Simulation summary

crystal; space group; theory; remark; ΔHf [eV atom⁻¹]
intermetallic TiZnGa; P-6m2; HSE06 hybrid DFT; -; -0.4
ordered LiCl0.5I0.5; I-42d; DFT (PBEsol); -; -1.6
ordered Hg0.2Mg0.8S; I-4m2; SCAN+rVV10; -; -1.4
YGa6AlN8 (yttrium gallium aluminum nitride); P-42m; DFT (PBEsol); -; -0.7
ordered Zr0.5Ti0.5Zn5; C2/m; SOGGA; -; -0.2
In2Al5As4Bi3; R3m; r2SCAN meta-GGA; -; -0.3
SnGe4SiN8; R3m; SCAN+rVV10; -; -0.2
Zr2TeSe6; C2/m; OFR2; doubtful: it includes the strain energy of another functional's geometry; -1.0